Computed values

SnO (Pmn21), sheet, 1 layer
functional: SCAN
valence band maximum below the vacuum level: 5.70 eV
experiment: SnO (P4/nmm): ionisation energy = 4.65 eV (film, p-type, measured in air, photoelectron spectroscopy in air)

GaB5Sb2As4 (Cm)
functional: MACE-MPA-0 (machine-learned potential)
V/N: 16.8 Å³ per atom

Ge3Si3N8 (R-3m), neutral Si-on-Ge antisite, 28-atom cell, from the pure elements
functional: DFT (PBE)
E_f: -2.52 eV

Pd2Ni3 (C2/m), (001) surface, 5.5 Å film
functional: DFT (PBEsol)
DOS within ~0.2 eV of EF: 1.570 states/eV per atom
spin polarisation in the vicinity of the Fermi level: -78.93 %
maximum local spin moment: 0.883 Bohr magnetons

CdZnTe2 (P3m1), (11-20) surface, 4.4 Å film
functional: GLLB-SC
computed direct band gap: 4.082 eV

ordered In0.5Al0.5Sb (R3m), indium-site mercury (Hg_In), 1 in 7
functional: PET-OMat-S (machine-learned potential)
substitution energy: 0.66 eV

InFe3O6 (R3), Hg substituting for In, 1 in 4
functional: DFT (PBE)
net magnetic moment of the simulation cell (spin only): 19 Bohr magnetons
maximum local spin moment: 3.721 Bohr magnetons

fluorite-type cobalt disilicide (Fm-3m), neutral antisite cobalt on the silicon sublattice (Co_Si), 24-atom cell, Co-rich
functional: DFT (PBEsol)
E_f: 0.30 eV

titanium(IV) oxide(10-11) surface (P3121), 3.9 Å film
functional: DFT (PBEsol)
remark: doubtful: it includes the strain energy of another functional's geometry
surface formation energy: 0.57 J m-2
experiment: TiO2 (rutile, P42/mnm): mean surface energy = 2.2 J/m² (anhydrous surface)

Al5GaSe6, 2D sheet
functional: PBE+D3(BJ)
remark: doubtful
CBM depth below vacuum: 3.41 eV

GaSe, neutral Se vacancy in a sheet, under -0.8% of biaxial strain in its plane, 36-atom cell
functional: DFT (PBEsol)
valence band maximum below the vacuum level: 5.57 eV

ordered CuI0.75Br0.25 (P-43m)
functional: PET-MAD-S 1.6 (machine-learned potential)
V/N: 26.1 Å³ per atom